When the (001) surface of Mo3Pt2N (P4132) (6.8 Å film) is calculated with HSE06 hybrid DFT (remark: doubtful: it includes the strain energy of another functional's geometry), the surface energy per unit area is 2.91 J m-2. We ran r2SCAN meta-GGA on a Hg3ZrSe2Br6(001) slab (No. 14) (6.8 Å thick film) and found that its surface energy per unit area is 0.23 J m-2. We ran MACE-MPA-0 (machine-learned potential) on a Co5Te6(10-11) slab (No. 148) (5.4 Å thick film) and found that its surface energy per unit area is 0.38 J m-2. We ran MACE-MPA-0 (machine-learned potential) on a Sc3Se2S(001) slab (No. 71) (11.4 Å thick film) and found that its surface energy per unit area is 0.59 J m-2. When a Co3Ni(100) slab (No. 59) (4.0 Å thick film) is calculated with DFT (PBEsol), the surface energy per unit area is 2.48 J m-2. We ran PET-OMat-S (machine-learned potential) on a TlMnCl3(010) slab (No. 62) (7.5 Å thick film) and found that its surface energy per unit area is 0.09 J m-2. We ran r2SCAN meta-GGA on the (001) surface of BaCdO2 (Pnma) (6.0 Å film) and found that its surface energy per unit area is 0.90 J m-2. We ran HISS on a Rh8Ni(001) slab (No. 139) (7.5 Å thick film) (remark: doubtful: it includes the strain energy of another functional's geometry) and found that its surface energy per unit area is 2.78 J m-2. We ran optB88-vdW on the (100) surface of Sc5SiSe4 (I4/m) (12.8 Å film) (remark: doubtful: it includes the strain energy of another functional's geometry) and found that its surface energy per unit area is 1.07 J m-2. When an IrNi2Sb6(11-20) slab (No. 162) (6.6 Å thick film) is calculated with DFT (PBEsol), the surface energy per unit area is 1.21 J m-2. When the (100) surface of Nb4SiBi2 (I4/mcm) (10.5 Å film) is calculated with rev-vdW-DF2 (remark: doubtful: it includes the strain energy of another functional's geometry), the surface energy per unit area is 1.44 J m-2. When the (001) surface of NbGaF6 (Fm-3m) (9.0 Å film) is calculated with DFT-LDA (remark: doubtful: it includes the strain energy of another functional's geometry), the surface energy per unit area is 0.03 J m-2. We ran DFT (PBEsol) on an orthorhombic LuGaO3(100) slab (5.5 Å thick film) and found that its surface energy per unit area is 1.38 J m-2. We ran PET-OMat-S (machine-learned potential) on a NaYTl2Cl6(11-20) slab (No. 148) (11.3 Å thick film) and found that its surface energy per unit area is 0.21 J m-2. We ran PET-OMat-S (machine-learned potential) on a ScIrGa(001) slab (No. 62) (3.7 Å thick film) and found that its surface energy per unit area is 1.39 J m-2. We ran MS2 on an ordered Mg0.5Cd0.5Te(100) slab (No. 31) (11.4 Å thick film) (remark: doubtful: it includes the strain energy of another functional's geometry) and found that its surface energy per unit area is 0.29 J m-2. We ran HISS on a HfZr2Cu(110) slab (No. 123) (8.9 Å thick film) (remark: doubtful: it includes the strain energy of another functional's geometry) and found that its surface energy per unit area is 1.82 J m-2. When a LaGaAl3(100) slab (No. 107) (6.4 Å thick film) is calculated with r2SCAN+rVV10+SOC (remark: doubtful: it includes the strain energy of another functional's geometry), the surface energy per unit area is 1.12 J m-2. When the (11-20) surface of TiZnGa (P-6m2) (4.2 Å film) is calculated with r2SCAN+SOC, the surface energy per unit area is 1.48 J m-2. When an IrCo5(010) slab (No. 8) (5.1 Å thick film) is calculated with HSE06 hybrid DFT (remark: doubtful: it includes the strain energy of another functional's geometry), the surface energy per unit area is 1.89 J m-2. We ran r2SCAN meta-GGA on a Sc3Pt2In(110) slab (No. 123) (9.3 Å thick film) and found that its surface energy per unit area is 1.14 J m-2. When the (11-20) surface of NiAs-type BaO (P63/mmc) (7.5 Å film) is calculated with r2SCAN meta-GGA, the surface energy per unit area is 0.56 J m-2. When the (10-10) surface of Ba7Sr4Ca (P-3m1) (17.5 Å film) is calculated with BEEF-vdW (remark: doubtful: it includes the strain energy of another functional's geometry), the surface energy per unit area is 0.41 J m-2. When a Co2CuAl3(101) slab (No. 123) (10.8 Å thick film) is calculated with HSE12s (remark: doubtful: it includes the strain energy of another functional's geometry), the surface energy per unit area is 2.34 J m-2. When a Rh2PtIn(100) slab (No. 139) (4.0 Å thick film) is calculated with DFT (PBEsol), the surface energy per unit area is 1.83 J m-2. We ran PBEsol+D3 on a Zn2In2O5(11-20) slab (No. 160) (5.2 Å thick film) and found that its surface energy per unit area is 1.32 J m-2. We ran MEAM (force field) on a MoPt2(100) slab (No. 71) (9.6 Å thick film) and found that its surface energy per unit area is 2.57 J m-2. We ran PET-OMat-S (machine-learned potential) on the (11-20) surface of CdIn4P4Se (R3m) (4.2 Å film) and found that its surface energy per unit area is 0.41 J m-2. When the (11-20) surface of CoNiSn4 (R-3m) (4.3 Å film) is calculated with DFT (PBEsol), the surface energy per unit area is 0.96 J m-2. When a TaNb2W8(001) slab (No. 12) (13.7 Å thick film) is calculated with HSE06 hybrid DFT (remark: doubtful: it includes the strain energy of another functional's geometry), the surface energy per unit area is 3.85 J m-2. We ran r2SCAN meta-GGA on the (001) surface of CaPtGe (P21/c) (7.0 Å film) and found that its surface energy per unit area is 1.36 J m-2. When a TaAuAl(001) slab (No. 129) (8.7 Å thick film) is calculated with HSE12s (remark: doubtful: it includes the strain energy of another functional's geometry), the surface energy per unit area is 1.04 J m-2.